Calculations on Ba3Sb2 in P-3m1 with DFT-PBE yield a magnetization M of 0.00 Bohr magnetons per atom.